Computed values

| Compound | Space group | Theory | Cell volume per atom [Å^3/atom] |
|---|---|---|---|
| Zn3SO2 | Cmc21 | MACE-MPA-0 (machine-learned potential) | 14 |